transition-state theory on optB88-vdW//r2SCAN+rVV10 run on pristine Mo(110), reaction GaCl3 → GaCl2* + Cl* at a full inhibitor layer of butanethiol (bound by BuSH → C4H9S* + ½ H2; 5.9 per nm²), less one molecule per cell,, 1.54 nm² slab cell, gas phase at 10 Pa (remark: not checked against measurements; from a constrained structure, not a true saddle; the inhibitors move aside, over an unknown barrier; the top may be a constrained point on the way into the layer; with estimated vibrations) finished: log10 of the reaction probability per collision (250 °C) = 0.0
r2SCAN+rVV10 run on free-standing rutile (P42/mnm) TiO2(101) slab with 6 cation layers, both in-plane lattice parameters strained by -2%, bare faces (remark: not checked against measurements) finished: mean bond length in cation layer 1 (counted from the surface, mean of both faces) = 1.878 Å, mean bond length in cation layer 2 (counted from the surface, mean of both faces) = 1.931 Å, mean bond length in cation layer 3 (counted from the surface, mean of both faces) = 1.938 Å
rev-vdW-DF2 run on interstitial P in the subsurface of Ni/Si-terminated NiSi(111), axes b < a < c, 1.3 P atoms/nm², most stable site up to 2.15 Å deep (remark: metastable, as a structure with a displaced host atom lies over 1 eV lower) finished: height of P above the clean surface's top atoms = -1.83 Å, distance from P to the nearest Si = 2.26 Å, distance from P to the nearest Ni = 2.29 Å, Bader charge of P = -0.89 e
r2SCAN run on amorphous oxide with a metal composition of In:Ga:Zn = 2:2:1, In atom (bonded to 5 O; 2.63 Å from the defect) at interstitial H (charge -1; as a hydroxyl; nearest metals In at 2.6 Å, In at 2.6 Å, In at 2.8 Å, Zn at 3.1 Å and In at 3.2 Å) (remark: not checked against measurements; a learned potential made the glass; metals trap two of the electrons, and in HSE06 such forms are almost never as stable as charge +1; includes a lasting rearrangement of the glass; without the cell's charged background, about 0.2 eV higher per unit of positive charge; with the core hole its sign may differ) finished: initial-state In 1s binding-energy shift (relative to its element's mean in the defect-free film) = 0.25 eV, initial-state In 1s binding-energy shift (relative to the same atom without the defect) = 0.19 eV
HSE06 run on 3C-SiC (F-43m), O on C's site next to a vacancy of Si, 3C polytype, charge -1, spin 1/2, about Cs symmetry, nucleus: C with 3 Si at 1.78 to 1.80 Å, 3.31 Å from the atom with the most spin, mean of 2 alike finished: principal ¹³C hyperfine value (smallest in size) = 20.0 MHz, principal ¹³C hyperfine value (middle in size) = 20.2 MHz, principal ¹³C hyperfine value (largest in size) = 39.0 MHz, core-polarization part of the isotropic ¹³C hyperfine coupling = -6.61 MHz
harmonic transition-state theory on rev-vdW-DF2 run on CH3C(O)O(ads) → CH3CO(ads) + O(ads) on the Rh(111) surface (remark: this method missed its lab check on barriers) finished: log10 of the forward rate constant in s⁻¹ (200 °C) = 0.9, log10 of the forward rate constant in s⁻¹ (300 °C) = 2.8, log10 of the forward rate constant in s⁻¹ (400 °C) = 4.2, log10 of the backward rate constant in s⁻¹ (300 °C, per site at unit coverages) = 4.6
r2SCAN+rVV10 run on tetragonal (P42/nmc) ZrO2 with Ge on 6.25% of the cation sites and uncompensated vacancies on 1.56% of the O sites, stress-free, one quasi-random Zr30Ge2O63 cell (remark: not checked against measurements) finished: shortest edge of the pseudocubic cell = 5.076 Å, middle edge of the pseudocubic cell = 5.078 Å, longest edge of the pseudocubic cell = 5.200 Å
HSE06 on r2SCAN geometries run on am-In2O3, O atom (bonded to 3 In; 2.85 Å from the defect) at interstitial H (charge -1; as a hydroxyl; nearest metals In at 2.3 Å, In at 2.6 Å, In at 2.7 Å, In at 2.8 Å and In at 3.0 Å) (remark: such values missed their lab check; a learned potential made the glass; it may ionize in a larger cell; metals trap two of the electrons, and in HSE06 such forms are almost never as stable as charge +1; includes a lasting rearrangement of the glass) finished: quadrupole coupling C_Q of ¹⁷O = 5.99 MHz
LC-ωPBE-D3(BJ)/SMD//B3LYP-D4 with no outer waters run on aqueous conversion of [WO3F(OH)]²⁻ (distorted trigonal bipyramidal, singlet) to [WO3F(OH)(H2O)]²⁻ (octahedral, singlet), liquid water as the balancing species (remark: not checked against measurements) finished: standard Gibbs energy change at 25 °C = 23.6 kJ/mol
r2SCAN ΔSCF run on amorphous oxide with a metal composition of In:Ga:Zn = 1:2:1, Ga atom (neighbours O at 1.82, 1.82, 1.85 and 1.90 Å; nearest metal Zn at 2.70 Å; 3.07 Å from the defect) at interstitial H (charge +1; as a hydroxyl; nearest metals Zn at 2.4 Å, Zn at 2.5 Å, Zn at 2.7 Å, Ga at 3.1 Å and Ga at 3.1 Å) (remark: not checked against measurements; a learned potential made the glass; without the cell's charged background, about 0.2 eV higher per unit of positive charge) finished: core-level Ga 2p binding-energy shift (relative to its element's mean in the defect-free film) = -0.12 eV
binary-encounter-Bethe (BEB) theory on Hartree-Fock orbitals with an ωB97M-V threshold run on gaseous InMe(NHtBu), name: (tert-butylamido)(methyl)indium (remark: not checked against measurements) finished: peak total electron-impact ionization cross section = 20.2 Å², electron energy at the peak of the ionization cross section = 74 eV
ωB97M-V/SMD//B3LYP-D4 run on first transition state (TS1) in the aqueous reaction of F⁻ with Si(OH)3-OSiH3 (SiO2 model cluster, Si-O scission), no further explicit waters, etchant at 1 mol/L, associative path; at this point: Si-F forms finished: Si-O Wiberg bond order (bond to the leaving group) = 0.67, intrinsic atomic orbital charge on the central Si = 1.92 e, intrinsic atomic orbital charge on the leaving O = -1.03 e, Si-F Wiberg bond order (forming bond) = 0.17